First-principles data

We ran r2SCAN on the O_{i}-Si_{N} associate in beta-silicon nitride (charge state -1, at the N site coordinated by 3 Si at 1.73–1.74 Å) (remark: such values missed their lab check; the frozen core may make Si's shifts 10 to 20% too large) and found that its initial-state Si 2p core-level binding energy shift relative to the pristine crystal for an atom 0.8 Å from the defect center is -3.73 eV, its initial-state Si 2p core-level binding energy shift relative to the pristine crystal for an atom 2.2 Å from the defect center is -0.41 eV, its initial-state Si 2p core-level shift (CLS) in binding energy vs. pristine bulk, mean over 2 atoms 2.4 Å from the defect centre is -1.62 eV, its initial-state Si 2p core-level binding energy shift relative to the pristine crystal for an atom 2.6 Å from the defect center is -1.01 eV and its initial-state Si 2p core-level shift (CLS) in binding energy vs. pristine bulk, mean over 2 atoms 3.8 Å from the defect centre is -0.45 eV.
When Bi on Si's site next to interstitial F in diamond cubic Si (space group Fd-3m) (charge 0) is calculated with r2SCAN (remark: such values missed their lab check; one k-point can split like atoms by about 0.3 eV; the frozen core may make Si's shifts 10 to 20% too large), the initial-state Si 2p core-level binding energy shift relative to the pristine crystal for an atom 0.5 Å from the defect center is 0.53 eV, the initial-state Si 2p core-level shift (CLS) in binding energy vs. pristine bulk, mean over 3 atoms 2.5 Å from the defect centre is -0.18 eV, the initial-state Si 2p core-level shift (CLS) in binding energy vs. pristine bulk, mean over 3 atoms 3.9 Å from the defect centre is -0.08 eV, the initial-state Si 2p core-level shift (CLS) in binding energy vs. pristine bulk, mean over 3 atoms 4.1 Å from the defect centre is 0.20 eV, the initial-state Si 2p core-level shift (CLS) in binding energy vs. pristine bulk, mean over 3 atoms 4.5 Å from the defect centre is -0.10 eV and the initial-state Si 2p core-level binding energy shift relative to the pristine crystal for an atom 4.6 Å from the defect center is 0.05 eV.
We ran r2SCAN on the point defect Hg_{Si} in zinc-blende Si0.5Ge0.5 (-2 charge state in the ordered alloy) (remark: such values missed their lab check; one k-point can split like atoms by about 0.3 eV; the frozen core may make Si's shifts 10 to 20% too large) and found that its initial-state Si 2p core-level shift (CLS) in binding energy vs. pristine bulk, mean over 6 atoms 3.9 Å from the defect centre is -0.57 eV and its initial-state Si 2p core-level shift (CLS) in binding energy vs. pristine bulk, mean over 5 atoms 4.0 Å from the defect centre is -0.57 eV.
When the O_{C}-O_{C} associate in 4H-silicon carbide (4H, q = 0, C site (4 × Si at 1.88–1.90 Å)) is calculated with r2SCAN (remark: such values missed their lab check; the frozen core may make Si's shifts 10 to 20% too large), the initial-state Si 2p core-level binding energy shift relative to the pristine crystal for an atom 1.6 Å from the defect center is -0.21 eV, the initial-state Si 2p core-level binding energy shift relative to the pristine crystal for an atom 2.2 Å from the defect center is 0.66 eV, the initial-state Si 2p core-level binding energy shift relative to the pristine crystal for an atom 2.3 Å from the defect center is 1.18 eV, the initial-state Si 2p core-level binding energy shift relative to the pristine crystal for an atom 2.5 Å from the defect center is 0.93 eV, the initial-state Si 2p core-level binding energy shift relative to the pristine crystal for an atom 2.6 Å from the defect center is -0.57 eV and the initial-state Si 2p core-level binding energy shift relative to the pristine crystal for an atom 3.2 Å from the defect center is 0.01 eV.
We ran r2SCAN on the V_{O}-V_{O} associate in α-quartz silica (q = 0) (remark: such values missed their lab check; the frozen core may make Si's shifts 10 to 20% too large) and found that its initial-state Si 2p core-level binding energy shift relative to the pristine crystal for an atom 1.9 Å from the defect center is -0.18 eV, its initial-state Si 2p core-level binding energy shift relative to the pristine crystal for an atom 2.0 Å from the defect center is -0.15 eV, its initial-state Si 2p core-level binding energy shift relative to the pristine crystal for an atom 2.1 Å from the defect center is -0.23 eV, its initial-state Si 2p core-level binding energy shift relative to the pristine crystal for an atom 2.9 Å from the defect center is -0.19 eV, its initial-state Si 2p core-level binding energy shift relative to the pristine crystal for an atom 3.7 Å from the defect center is 0.12 eV and its initial-state Si 2p core-level binding energy shift relative to the pristine crystal for an atom 4.7 Å from the defect center is 0.14 eV.
When the point defect H_{i} in zircon-type ZrSiO4 (q = +1) is calculated with r2SCAN (remark: such values missed their lab check; the frozen core may make Si's shifts 10 to 20% too large), the initial-state Si 2p core-level binding energy shift relative to the pristine crystal for an atom 2.2 Å from the defect center is 0.80 eV, the initial-state Si 2p core-level binding energy shift relative to the pristine crystal for an atom 2.5 Å from the defect center is 0.35 eV and the initial-state Si 2p core-level binding energy shift relative to the pristine crystal for an atom 3.3 Å from the defect center is 0.26 eV.
We ran r2SCAN on the N_{O}-F_{O} associate in sinoite (disilicon dinitride oxide) (q = 0) (remark: such values missed their lab check; the frozen core may make Si's shifts 10 to 20% too large) and found that its initial-state Si 2p core-level shift (CLS) in binding energy vs. pristine bulk, mean over 2 atoms 2.1 Å from the defect centre is 0.80 eV and its initial-state Si 2p core-level shift (CLS) in binding energy vs. pristine bulk, mean over 2 atoms 2.3 Å from the defect centre is -1.08 eV.